Computed values

Crystal & Symmetry & System & Theory & Result \\
\hline
Ag1 Ba6 Pd2 & P-31m & (10-11) facet & DFT (r2SCAN) & E_surf 0.41 J/m² \\
S2 Te1 Zn3 & I-4m2 & - & r²SCAN+rVV10 & net magnetic moment μ 0.00 μ_B/atom \\
La1 N4 Ta2 & Cmcm & - & DFT (r2SCAN) & ΔHf -1.47 eV atom⁻¹ \\
LaNi2SnSb & P4/nmm & (100) surface, no spin & DFT (r2SCAN) & work function 4.08 eV \\